DFT results

breaking of the Si–O bond in the SiO2 model compound Si(OH)3-OSiH3 by HF combined with HCl under aqueous conditions, 3 further explicit waters, etchant at 1 mol/L, its parts already together, associative path; B3LYP-D4/C-PCM (remark: this method missed its lab check); Gibbs free energy rise ΔG (25 °C, between the two barrier-defining points of ωB97M-V) 62.4 kJ/mol
Si-Si bond hydrolysis (Si cluster model: SiH2(SiH3)-SiH3, assisting ion: F⁻, solvent: water), 3 further explicit waters, etchant at 1 mol/L, direct path with no adduct; B3LYP-D4/C-PCM (remark: this method missed its lab check; rough, as its top isn't a saddle); Gibbs free energy rise ΔG (25 °C, between the two barrier-defining points of ωB97M-V) 123.1 kJ/mol
the aqueous cleavage of the Si-H bond of SiH(GeH3)2-H (a cluster model of SiGe) by OH⁻, 3 further explicit waters, etchant at 1 mol/L, associative path; B3LYP-D4/C-PCM (remark: this method missed its lab check); Gibbs free energy rise ΔG (25 °C, between the two barrier-defining points of ωB97M-V) 95.6 kJ/mol
germanium–hydrogen bond cleavage by HF in aqueous media for germanium modeled as a GeH(GeH3)2–H cluster, 4 further explicit waters, etchant at 1 mol/L, direct path with no adduct; B3LYP-D4/C-PCM (remark: this method missed its lab check; ωB97M-V's barriers for Ge and SiGe are far above those from measured etch rates); Gibbs free energy rise ΔG (25 °C, between the two barrier-defining points of ωB97M-V) 143.2 kJ/mol
oxidation of the Ge–Ge bond in the germanium cluster model GeF3–GeH3 by HO2⁻ in aqueous solution, 3 further explicit waters, etchant at 1 mol/L, multistep oxidation; B3LYP-D4/C-PCM (remark: this method missed its lab check; ωB97M-V's barriers for Ge and SiGe are far above those from measured etch rates); Gibbs free energy rise ΔG (25 °C, between the two barrier-defining points of ωB97M-V) 64.7 kJ/mol
aqueous cleavage of the Sn-O bond of Sn(CH3)(OH)2-OSn(OH)2CH3 (a cluster model of a tin-oxo resist) by HF with H3O⁺, 3 further explicit waters, etchant at 1 mol/L, its parts already together, a path on which the metal first binds the new group; B3LYP-D4/C-PCM (remark: this method missed its lab check; the metal has fewer neighbors than in many solids, so may react far more easily than its film; the metal may hold too few waters; ωB97M-V's barriers on metals are below measured ones; forms with a further bridge, which can be much lower, were left out); Gibbs free energy rise ΔG (25 °C, between the two barrier-defining points of ωB97M-V) 38.7 kJ/mol
Ge–Sn bond oxidation in GeH3-SnH3 (GeSn cluster model) by aqueous H2O2, 3 further explicit waters, etchant at 1 mol/L, one-step oxidation; B3LYP-D4/C-PCM (remark: this method missed its lab check); Gibbs free energy rise ΔG (25 °C, between the two barrier-defining points of ωB97M-V) 148.2 kJ/mol
the aqueous cleavage of the Si-N bond of Si(NH2)F2-NHSiH3 (a cluster model of silicon nitride) by HF, 3 further explicit waters, etchant at 1 mol/L, associative path; B3LYP-D4/C-PCM (remark: this method missed its lab check; ωB97M-V's Si-N barriers are far below those from measured etch rates); Gibbs free energy rise ΔG (25 °C, between the two barrier-defining points of ωB97M-V) 42.1 kJ/mol